Simulation summary

When tetragonal CuFe2O4 in I4_1/amd is calculated with r2SCAN+U, the density is 5.36 g cm⁻³, the decomposition energy ΔEd (compound minus competing phases) is 103 meV per atom and the N(EF) is 0.05 per eV per atom. Measurements on CuFe2O4 (spinel) find a density of 5.42 g/cm³ (293 K). We ran r2SCAN meta-GGA on rhombohedral SiP2O7 in R-3 and found that its density is 2.89 g cm⁻³, its decomposition energy ΔEd (compound minus competing phases) is 7 meV per atom and its cohesive energy per atom is 5.63 eV atom⁻¹. In the lab, SiP2O7 (AIII, monoclinic, P21/c) shows a density of 3.046 g/cm³ (single crystal, X-ray density, X-ray diffraction). We ran r2SCAN meta-GGA on Cu2Au4O3 in R-3m and found that its density is 13.51 g cm⁻³, its decomposition energy ΔEd (compound minus competing phases) is 89 meV per atom, its cohesive energy per atom is 3.63 eV atom⁻¹ and its N(EF) is 0.41 per eV per atom. We ran r2SCAN meta-GGA on rhombohedral molybdenum oxide MoO3 in R-3c and found that its density is 4.70 g cm⁻³ and its cohesive energy per atom is 5.50 eV atom⁻¹. In the lab, MoO3 (orthorhombic, Pnma) shows a cohesive energy of 2136 kJ/mol (atomization energy at 0 K). In the lab, MoO3 (rhombic, Pnma) shows a density of 4.7 g/cm³.